Computed values

- gas-phase abstraction Ir(MeCp)(cod) + OH → Ir(cyclo[CH2CH2CHCHCH2CHCHCH])(MeCp) + H2O, cod: 1,5-cyclooctadiene: PBE0-D3(BJ)//ωB97X-D3(BJ) (remark: the same calculation in ωB97M-V missed its lab check on transition metals' reaction enthalpies) enthalpy change of the reaction at 298 K -110.1 kJ mol⁻¹
- cubic BN, B_N, ground-state configuration in each charge state: HSE (remark: it may have changed its form; not checked against measurements) thermodynamic transition level (-1/-2) relative to the valence band maximum, uniaxial stress along [110] giving -1% strain, energetically preferred orientation 3.906 eV
- clean W(110) surface, reaction Mo(CO)6 → Mo(CO)5* + CO* at a full inhibitor layer of 2,2,6,6-tetramethyl-3,5-heptanedione (enol) (bound by Hthd → C11H19O2* + ½ H2; 1.3 per nm²), less one molecule per cell,, 1.48 nm² of surface per supercell: r2SCAN+rVV10 (remark: not checked against measurements) reaction energy with the products still adsorbed, referenced to the separated reactants -5.93 eV
- zinc blende AlSb, Ti_Al: r2SCAN+rVV10 QTAIM charge of the Ti atom with the defect in the +1 charge state 1.38 e, QTAIM charge of the Ti atom with the defect in the 0 charge state 1.32 e, QTAIM charge of the Ti atom with the defect in the -1 charge state 1.16 e